DFT results

Crystal & Method & Result \\
\hline
gold deposited on the (100) surface of palladium at 340 K and 0.2 monolayers per second & VASP (PBE) & terrace diffusion barrier 0.601 eV; activation energy for step descent 0.497 eV; log10 island density (cm^-2) 12.73; exposed seed area fraction after 1 ML of deposition 3.75 %; fraction of atoms incorporated into the seed layer by exchange 0.0 % \\
Al/Al(100) at −2% strain, 320 K and 2 ML/s & PBE & terrace diffusion barrier 0.508 eV; activation energy for step descent 0.563 eV \\
Rh epilayer grown at 0.003 monolayers/s on a (100)-oriented Rh substrate at 490 K & VASP (PBE) & terrace diffusion barrier 0.800 eV; activation energy for step descent 1.03 eV; log10 island density (cm^-2) 12.21; exposed seed area fraction after 1 ML of deposition 31.7 %; fraction of atoms incorporated into the seed layer by exchange 0.0 % \\
palladium deposited on the (100) surface of rhodium at 440 K and 0.5 monolayers per second & VASP (PBE) & terrace diffusion barrier 0.694 eV; activation energy for step descent 0.729 eV; log10 island density (cm^-2) 12.53; exposed seed area fraction after 1 ML of deposition 16.3 %; fraction of atoms incorporated into the seed layer by exchange 0.0 % \\
Ag epilayer grown at 0.5 monolayers/s on a (100)-oriented Ag substrate at 300 K & VASP (PBE) & terrace diffusion barrier 0.447 eV; activation energy for step descent 0.585 eV; log10 island density (cm^-2) 12.46; exposed seed area fraction after 1 ML of deposition 31.5 %; fraction of atoms incorporated into the seed layer by exchange 0.0 % \\
Pd on Pd(100), at 350 K and 0.003 ML/s & VASP (PBE) & terrace diffusion barrier 0.737 eV; activation energy for step descent 0.901 eV; log10 island density (cm^-2) 12.65; exposed seed area fraction after 1 ML of deposition 31.5 %; fraction of atoms incorporated into the seed layer by exchange 0.0 % \\
Cu on Cu(100) at +2% strain, at 325 K and 0.1 ML/s & PBE & terrace diffusion barrier 0.589 eV; activation energy for step descent 0.601 eV \\
copper deposited on the (100) surface of rhodium at 440 K and 0.2 monolayers per second & VASP (PBE) & terrace diffusion barrier 0.561 eV; log10 island density (cm^-2) 11.99; exposed seed area fraction after 1 ML of deposition 8.55 %; fraction of atoms incorporated into the seed layer by exchange 0.0 % \\
Pd(100) strained by −2% and exposed to Cu at a flux of 0.001 ML/s at 284 K & VASP (PBE) & terrace diffusion barrier 0.631 eV; activation energy for step descent 0.490 eV; log10 island density (cm^-2) 12.85; exposed seed area fraction after 1 ML of deposition 1.21 %; fraction of atoms incorporated into the seed layer by exchange 0.0 % \\